Simulation summary

At the optB88-vdW//rev-vdW-DF2 level, the reaction Ru(EtCp)(dmpd)* + H* → Ru(EtCp)* + Hdmpd* on Ru(10-11) (Hdmpd: 2,4-dimethyl-1,3-pentadiene, dmpd: 2,4-dimethylpentadienyl) (remark: the same calculation in rev-vdW-DF2 missed its lab check; the path may rise further; only an estimate, as no saddle converged) shows a transition-state energy relative to the separately adsorbed reactants of 0.89 eV.
According to RPBE//rev-vdW-DF2, the reaction HI* + Cl* → HCl* + I* on Mo(110) has a transition-state energy relative to the separately adsorbed reactants of 0.24 eV.